Calculated properties

Compound; Case; Method; Remark; ΔE from infinitely separated reactants to infinitely separated products [eV]; E(adsorbed products before desorption) − E(separated reactants) [eV]
hydroxylated monoclinic ZrO2(-111), with 4.5 bridging OH per nm²; "reaction O-Zr(NEt2)3* + H2O → O-Zr(NEt2)2(OH)* + HNEt2 (co-reactant's ligand exchange; following O-H* + Zr(NEt2)4 → O-Zr(NEt2)3* + HNEt2; the grafted Zr is bonded to two O of the surface), 1.33 nm² cell"; RPBE//r2SCAN+rVV10; "not checked against measurements; other bonds change too"; -2.12; -0.29